Simulation summary

rhombohedral Cd6ZnSe7 (R3m, No. 160) by B3LYP+SOC → calculated E_gap 1.58 eV
CsSbO2 (C2/c) by TASK → calculated minimum direct band gap 3.673 eV
tetragonal Ba2Ga (I4/mcm, No. 140) by HSE (remark: without LO-TO splitting) → highest phonon wavenumber at q = 0 (without LO–TO splitting) 101 cm^-1
monoclinic In3Al3P5Sb (Cm, No. 8) by PET-OMat-S (machine-learned potential) → Hill shear modulus 32.90 GPa, VRH-averaged elastic modulus E 84.03 GPa, Poisson's ratio (Voigt–Reuss–Hill average) 0.277, theoretical Vickers hardness (H_v, empirical model) 4.968 GPa, v_L (polycrystal) 5.233 km/s, isotropic aggregate V_S 2.906 km/s
Ba3La4O9 (R-3) by r²SCAN → CBM effective mass 0.49 m_0
GeSn2 (P3m1), +4.5% uniaxial strain along [0001] by r²SCAN (remark: without LO-TO splitting) → highest phonon wavenumber at q = 0 (without LO–TO splitting) 212 cm^-1
rhombohedral MgSnAsSb (R3m, No. 160) by PET-OMat-S (machine-learned potential) (remark: without LO-TO splitting) → highest phonon wavenumber at q = 0 (without LO–TO splitting) 282 cm^-1
tetragonal Pt5AgSi (P4/mmm, No. 123) by GGA-PBEsol → e-ph resistivity at 300 K (I ∥ ab) 11.89 uOhm cm, phonon-limited electrical resistivity ρ_c at 300 K 14.92 uOhm cm, electron-phonon coupling constant λ 0.398, electron mean free path at 300 K 7.863 nm
monoclinic K2Li2ThS4 (C2/m, No. 12) by r2SCAN+D4+SOC → volume 24.0 Å^3/atom
tetragonal ScRhGa5 (P4/mmm, No. 123) by r²SCAN → e-ph resistivity at 300 K (I ∥ ab) 14.71 uOhm cm, phonon-limited electrical resistivity ρ_c at 300 K 22.14 uOhm cm, electron-phonon coupling constant λ 0.380, electron mean free path at 300 K 9.452 nm
Mg2SiO4 (I-42d) by rigid-ion Morse (force field) → E − E(Fd-3m) 74.67 meV per atom
tetragonal MgGa2SiN4 (I-42m, No. 121), under 3 GPa pressure by GW (G₀W₀@r2SCAN) → calculated E_gap 4.72 eV
monoclinic ordered Mo0.75W0.25C (Cm, No. 8) by HSE → incompressibility 207 GPa
rhombohedral Pb4Hg2SnTe7 (R3m, No. 160) by MACE-MPA-0 (machine-learned potential) → ΔE_f -0.29 eV atom⁻¹
tetragonal Cd5Cu (P4/mmm, No. 123) by PET-MAD-S 1.6 (machine-learned potential) (remark: without LO-TO splitting) → highest phonon wavenumber at q = 0 (without LO–TO splitting) 156 cm^-1
TeSe2 (R-3m), +3% biaxial strain in the (0001) plane, other dimensions held by r2SCAN+D3(BJ) → mean nearest-neighbour distance 2.842 Å, minimum first-shell distance around Te 2.842 Å, longest Te–neighbour distance in the first coordination sphere 2.842 Å
tetragonal MgLaPtGe2 (I-4m2, No. 119) by PET-OMat-S (machine-learned potential) → elastic constant C44 53.93 GPa, Poisson's ratio (Voigt–Reuss–Hill average) 0.272, v_L (polycrystal) 4.336 km/s, isotropic aggregate V_S 2.428 km/s, Debye temperature from elastic constants 294.5 K
pyrochlore lutetium stannate by GGA-PBEsol (remark: without LO-TO splitting) → highest phonon wavenumber at q = 0 (without LO–TO splitting) 734 cm^-1
monoclinic ordered Zn1.5Cd0.5OSe (C2, No. 5) by r2SCAN+D3(BJ)-ATM → hole conductivity effective mass (directional harmonic mean) 1.901 m_0
InB4P3As2 (I-4m2) by PET-MAD-S 1.6 (machine-learned potential) → elastic constant C11 236.1 GPa, elastic constant C12 17.05 GPa, elastic constant C13 40.67 GPa, elastic constant C33 102.5 GPa, elastic constant C44 -14.69 GPa
tetragonal RuRh4Al5 (P4/mmm, No. 123), constrained to the RuCo4Al5 lattice by HSE → calculated E_gap 0.00 eV
cubic MgTiNi4 (F-43m, No. 216) by vdW-DF-C09 → calculated E_gap 0.00 eV
Ca2PtGaO6 (R-3) by rSCAN → density of states N(E) averaged over approximately E_F ± 0.2 eV 0.518 states/eV per atom
anti-CdI2-type dititanium monoxide (P-3m1, No. 164), +1% [1-100] uniaxial strain by HISS (remark: without LO-TO splitting) → highest phonon wavenumber at q = 0 (without LO–TO splitting) 511 cm^-1